alpha-aluminum(III) oxide, nickel incorporated on the aluminum sublattice (Ni_Al), charge -2, spin 1/2, about C1 symmetry, nucleus: O with 3 Al at 1.77 to 1.87 Å, 2.37 Å from the atom with the most spin | DFT-HSE06 | principal ¹⁷O hyperfine value (smallest in size): 1.01 MHz | principal ¹⁷O hyperfine value (middle in size): 1.19 MHz | principal ¹⁷O hyperfine value (largest in size): -2.75 MHz | core-polarization part of the isotropic ¹⁷O hyperfine coupling: 0.45 MHz
InGaZnO4 (indium gallium zinc oxide) (No. 10), interstitial nitrogen (N_i), Ga and Zn ordered in rows, charge 0, spin 1/2, about Cs symmetry, nucleus: O with 2 Ga at 1.94 to 2.00 Å and 2 Zn at 1.96 Å, 2.59 Å from the atom with the most spin | DFT-HSE06 | principal ¹⁷O hyperfine value (smallest in size): 1.25 MHz | principal ¹⁷O hyperfine value (middle in size): 4.13 MHz | principal ¹⁷O hyperfine value (largest in size): 5.10 MHz | core-polarization part of the isotropic ¹⁷O hyperfine coupling: 0.36 MHz
cubic yttrium sesquioxide (No. 206), germanium–hydrogen defect pair (Ge_Y–H_i), charge +1, spin 1/2, on the Y site with 6 O at a mean 2.28 Å, about C1 symmetry, nucleus: O with 3 Y at 2.23 to 2.25 Å, 2.59 Å from the atom with the most spin | DFT-HSE06 (remark: this charge is never the stable one) | principal ¹⁷O hyperfine value (smallest in size): -24.8 MHz | principal ¹⁷O hyperfine value (middle in size): -24.9 MHz | principal ¹⁷O hyperfine value (largest in size): -61.1 MHz | core-polarization part of the isotropic ¹⁷O hyperfine coupling: 9.85 MHz
monoclinic zirconium(IV) oxide, titanium–oxygen defect pair (Ti_Zr–O_i), charge -1, spin 1/2, about C1 symmetry, nucleus: O with 2 O at 2.04 to 2.34 Å and 3 Zr at 2.13 to 2.32 Å, part of the defect and with the most spin | DFT-HSE06 (remark: this charge is never the stable one) | principal ¹⁷O hyperfine value (smallest in size): 36.5 MHz | principal ¹⁷O hyperfine value (middle in size): 37.2 MHz | principal ¹⁷O hyperfine value (largest in size): -249 MHz | core-polarization part of the isotropic ¹⁷O hyperfine coupling: 83.6 MHz
monoclinic HfO2 (P21/c), Al on Hf's site next to interstitial Cu, charge +1, spin 1/2, about C1 symmetry, nucleus: O with 1 Cu at 1.95 Å and 3 Hf at 2.14 to 2.23 Å, 1.95 Å from the atom with the most spin | DFT-HSE06 | principal ¹⁷O hyperfine value (smallest in size): -23.6 MHz | principal ¹⁷O hyperfine value (middle in size): -23.7 MHz | principal ¹⁷O hyperfine value (largest in size): -68.7 MHz | core-polarization part of the isotropic ¹⁷O hyperfine coupling: 11.8 MHz
monoclinic gallium sesquioxide, indium–vacancy defect pair (In_Ga–V_Ga), charge -2, spin 1/2, on the Ga site with 4 O at a mean 1.84 Å and the Ga site with 6 O at a mean 2.00 Å, about Cs symmetry, nucleus: O with 2 Ga at 1.97 to 1.98 Å, with the most spin | DFT-HSE06 | principal ¹⁷O hyperfine value (smallest in size): 87.3 MHz | principal ¹⁷O hyperfine value (middle in size): 89.7 MHz | principal ¹⁷O hyperfine value (largest in size): -317 MHz | core-polarization part of the isotropic ¹⁷O hyperfine coupling: 116 MHz
hexagonal La2O3 (P-3m1), Si on La's site next to Zr on La's site, charge +1, spin 1/2, about Cs symmetry, nucleus: O with 1 Zr at 2.04 Å and 3 La at 2.42 to 2.47 Å, 2.04 Å from the atom with the most spin, mean of 2 alike | DFT-HSE06 (remark: this charge is never the stable one) | principal ¹⁷O hyperfine value (smallest in size): 1.48 MHz | principal ¹⁷O hyperfine value (middle in size): 1.63 MHz | principal ¹⁷O hyperfine value (largest in size): -12.0 MHz | core-polarization part of the isotropic ¹⁷O hyperfine coupling: 2.54 MHz
ZrSiO4 (I41/amd), vacancy of O next to interstitial H, charge 0, spin 1/2, about Cs symmetry, nucleus: O with 1 Si at 1.63 Å and 2 Zr at 2.09 to 2.27 Å, 5.83 Å from the atom with the most spin | DFT-HSE06 (remark: this charge is never the stable one) | principal ¹⁷O hyperfine value (smallest in size): -9.19 MHz | principal ¹⁷O hyperfine value (middle in size): -9.43 MHz | principal ¹⁷O hyperfine value (largest in size): -11.2 MHz | core-polarization part of the isotropic ¹⁷O hyperfine coupling: 0.02 MHz